Calculated properties

With DFT (r2SCAN), we obtain for orthorhombic Ce3Os in #62 a V/N of 28.3 A^3/atom.
Calculations on monoclinic Mn2CoRhAs2 in #6 with DFT (r2SCAN) yield a V/N of 14.1 A^3/atom.
Calculations on rhombohedral KNa2PuBr6 in #146 with r2SCAN+U yield a V/N of 34.1 A^3/atom.
With r2SCAN+U, we obtain for tetragonal K2MnFeCl6 in #87 a V/N of 24.6 A^3/atom.